formula & space group & functional & remark & enthalpy of formation [eV/atom] \\
\hline
GaSiP & R3m & PET-MAD-S 1.6 (machine-learned potential) & - & -0.3 \\
Na$_{2}$HgTe$_{2}$ & I4/mmm & r2SCAN+D3(BJ) & - & -0.7 \\
RbLi2InBr5Cl & P1, No. 1 & DFT-LDA & doubtful: it includes the strain energy of another functional's geometry & -1.6 \\
RbCoF$_{6}$ & R$\bar{3}$m & GGA-PBEsol & - & -1.9 \\
PbSi$_{7}$C$_{8}$ & R3m & r2SCAN+SOC & doubtful: it includes the strain energy of another functional's geometry & 0.0 \\
Cd$_{4}$SeS$_{2}$Te & Pm & TM & - & -0.5 \\
LaInGaSn & Pmmm & GGA-PBEsol & - & -0.6 \\
CaMg$_{6}$Y & P4/mmm & r2SCAN meta-GGA & - & 0.0 \\
SrFePtP$_{2}$ & I$\bar{4}$m2 & r2SCAN meta-GGA & - & -0.7 \\
W2V4C5Si & P3m1 & r2SCAN+SOC & - & -0.2 \\
TiAgCu$_{4}$ & F$\bar{4}$3m & vdW-DF & - & 0.0 \\
VGeP & I4mm & GGA-PBEsol & - & -0.5 \\
SrPbSSe & P4/mmm & WC & - & -1.3 \\
cesium pentafluoroaluminate & P4/mmm & MS0 & - & -3.3 \\
Li$_{2}$CdSnTe$_{4}$ & I$\bar{4}$2m & r2SCAN meta-GGA & - & -0.7 \\
WMoSi$_{3}$C$_{5}$ & R3m & DFT-LDA & doubtful: it includes the strain energy of another functional's geometry & 0.2 \\
Ca2CdAl7 & P4mm & SG4 & - & -0.2 \\
Ga$_{3}$AlBAs$_{5}$ & Imm2 & r2SCAN meta-GGA & - & -0.3 \\
SrNiCuSi & P6$_{3}$mc & HSE06 hybrid DFT & doubtful: it includes the strain energy of another functional's geometry & -0.4 \\
Ta$_{3}$Nb$_{2}$CN$_{4}$ & P$\bar{6}$m2 & r2SCAN meta-GGA & - & -1.1 \\
AgAuCdSiS$_{4}$ & I$\bar{4}$ & HSE06 hybrid DFT & - & -0.5 \\
thortveitite-type indium disilicate & - & DFT-LDA & - & -2.6 \\
Rb2CaI3Cl & Immm & GGA-PBEsol & - & -1.8 \\
BaPdO$_{3}$ & R$\bar{3}$ & TPSS & doubtful: it includes the strain energy of another functional's geometry & -1.3 \\